| formula | space group | case | theory | result |
|---|---|---|---|---|
| Mg$_2$Ir | No. 139 | 193Ir Mössbauer resonance | r2SCAN | Ir Mössbauer ΔE$_Q$ 1.28 mm/s; main component V$_{zz}$ of the EFG tensor at Ir 8.30 ×10²¹ V/m²; asymmetry parameter of the electric field gradient at Ir 0.00 |
| Ti3V2Ga3 | Immm | - | r²SCAN+SOC | MCA constant 0.059 MJ/m³; magneto-crystalline anisotropy energy E$_{MCA}$ 0.022 meV per magnetic atom |
| Fe$_2$(C$_2$O$_4$)(HPO$_4$)$_2$·2H$_2$O | No. 2 | T = 300 K | r²SCAN+U+rVV10 | median group speed of heat-carrying modes in the direction of poorest heat conduction 1.7 km s⁻¹; median phonon lifetime (heat-carrying modes, minimum-κ direction) 6.9 ps |
| β-ZnP$_2$O$_6$ | - | - | r2SCAN | rms displacement of O along the a axis at 298 K 0.143 Å; u$_{rms}$(O) along b at 298 K 0.144 Å; square root of the c-axis mean-square displacement (MSD) of O at 298 K 0.137 Å |